DFT results

crystal & space group & system & functional & remark & result \\
\hline
(0 0 1) BaCuAs surface & P2$_{1}$3 & 9.9 Å film & HSE06 & - & mean distance to the closest neighbouring atom 2.643 Å; distance between the top and bottom atomic planes of the slab 8.600 Å; shortest nearest-neighbor distance 2.294 Å \\
Sn$_{8}$GeSi$_{7}$ & P$\bar{4}$ & neutral Si interstitial (Si$_\text{i}$), 32-atom cell & evGW0@r2SCAN & doubtful & computed energy of the lowest unoccupied state relative to the highest occupied state 0.195 eV \\
CoPd$_{3}$Si$_{4}$ & Pm & substitutional Au on the Co site (AuCo), 1 in 4 & r²SCAN & - & average DOS within approximately ±0.4 eV of the Fermi level 0.267 states/eV per atom \\
Sc$_{2}$GaAl$_{2}$N$_{5}$ & R3m & neutral missing Sc atom (VSc) (site 2 of 2), 40-atom cell & r²SCAN & - & average displacement of first-nearest-neighbor atoms away from the defect site 0.079 Å; displacement d$_{max}$ of the most displaced host atom 0.088 Å \\